DFT results

Q: What does r2SCAN+rVV10 give for HfO2 (polar orthorhombic, Pca2_1) co-doped with Gd on 6.25% and Ce on 3.12% of cation sites, with charge-compensating vacancies on 1.56% of the O sublattice (stress-free, one quasi-random Hf29Gd2CeO63 cell) (remark: not checked against measurements; 4f levels left out)?
A: The calculated Eg (counting any defect levels) is 2.02 eV.

Q: What does HSE06 ΔSCF on r2SCAN geometries give for an O atom (neighbours Ga at 1.82 Å (which has 4 O), In at 2.03 Å (6 O), In at 2.16 Å (6 O)) in In-Ga-O in the amorphous phase (In:Ga at. ratio 1:1) (defect-free, quenched sample 4) (remark: not checked against measurements; a learned potential made the glass)?
A: The O 1s binding energy relative to the average for oxygen in the defect-free film is -0.08 eV.

Task: estimate the ωB97M-V/SMD//B3LYP-D4 result for the intermediate in the aqueous cleavage of the Si-H bond of SiH(SiH3)2-H (a cluster model of silicon) by F⁻ (1 further explicit water, etchant at 1 mol/L, associative path; at this point: adduct).
Answer: Wiberg bond index (WBI) for the Si-H bond to the departing group 0.91, q_IAO(central Si) 0.41 e, IAO charge on the leaving H -0.16 e and Si-F Wiberg bond order (new bond) 0.26

Q: What does r2SCAN+rVV10 give for monoclinic (P21/c) HfO2 with Y on 12.5% of the cation sites and F on 6.25% of the anion sites (stress-free, one quasi-random Hf28Y4O60F4 cell)?
A: The CN_eff(Y) is 6.8, the average bond length lav of Y is 2.248 angstrom, the CN_eff(Hf) is 6.7, the average bond length lav of Hf is 2.128 angstrom, the CN_eff(O) is 3.4 and the average bond length lav of O is 2.136 angstrom.